DFT results

compound & symmetry & system & theory & surface energy [J/m²] \\
\hline
beta-tungsten monoboride (0 1 0) & Cmcm, orthorhombic & - & r2SCAN+rVV10 & 3.00 \\
BeSnAsP & Cc & (22-3) surface & r2SCAN+rVV10 & 1.11 \\